Simulation summary

[DFT (r2SCAN)] SiC (polytype 3C, space group F-43m, dopant Sn, C-site dopant occupancy 6.25%, concentration 3.0×10²¹ cm⁻³), neutral dopants arranged periodically, fixed undoped r2SCAN cell, without spin-orbit interaction (remark: not checked against measurements; the doped cell is a semimetal; the valence band edge is ill-defined): calculated mean energy of the Sn p level in the gap (above the valence band edge) = 0.66 eV, calculated bottom of the Sn p level in the gap (above the valence band edge) = 0.20 eV, calculated top of the Sn p level in the gap (above the valence band edge) = 1.11 eV, filling of the Sn p level in the gap = 100 %, share on Sn of the Sn p level in the gap = 34 %
[TASK on r2SCAN geometries] 4H-SiC (P63mc) with Sn on 2.78% of the C sites (1.3×10²¹ cm⁻³), periodic array of neutral dopants, site beside 4 Si (hexagonal), at the undoped r2SCAN lattice, site symmetry 3m, no spin-orbit coupling (remark: not checked against measurements; another form is close in energy, and other methods may prefer it; the valence band edge is ill-defined): calculated mean energy of the Sn p level in the gap (above the valence band edge) = 0.77 eV, calculated bottom of the Sn p level in the gap (above the valence band edge) = 0.16 eV, calculated top of the Sn p level in the gap (above the valence band edge) = 1.46 eV, filling of the Sn p level in the gap = 100 %, share on Sn of the Sn p level in the gap = 34 %